## (111) surface of CoSi2, terminated by a Si-Co-Si trilayer and initially bare, after adsorbing 8.2 N per square nanometre, cell area 1.10 nm²
r2SCAN+rVV10 results
remark: a rebuilt layer, which a real surface needn't reach; from a provisional projection
pre-modification mean ICOHP of the back bonds to Co that survive, at surface Si that becomes bonded to 2 added N: -2.11 eV
ICOHP_avg,after of retained Si–Co back bonds for surface Si coordinated by 2 added N: -2.39 eV